First-principles data

At the DFT-r2SCAN level, trigonal Ti3ZrSb2As2 (space group P3m1) shows an imaginary dielectric function ε2 (interband only) at 0.5 eV of 52, an imaginary dielectric function ε2 (interband only) at 0.75 eV of 40, an imaginary dielectric function ε2 (interband only) at 1 eV of 33, an imaginary dielectric function ε2 (interband only) at 1.25 eV of 25, an imaginary dielectric function ε2 (interband only) at 1.5 eV of 21 and an imaginary dielectric function ε2 (interband only) at 2 eV of 18.